DFT results

gaseous SnMe2Cl2 (name: dichlorodimethyltin) was studied in r²SCAN-D4//ωB97X-D3(BJ) (remark: not checked against measurements), where its vertical ionization potential equals 9.84 eV, its ionization energy (adiabatic) equals 9.47 eV, its AEA equals 1.25 eV and its VDE of the anion equals 2.79 eV. gaseous GaBr (name: gallium monobromide) was studied in B2GP-PLYP-D3(BJ)//ωB97X-D3(BJ), where its vertical ionization potential equals 9.57 eV.